Simulation summary

H2O adsorbed on bare Ru(10-10), coverage 1.09 per nm², intact / rev-vdW-DF2 / shortest bond from adsorbate O to surface Ru: 2.26 Å
EtOH adsorbed on bare RuO2(110), molecularly adsorbed at 0.85 per nm² / rev-vdW-DF2 / shortest bond from adsorbate O to surface Ru: 2.14 Å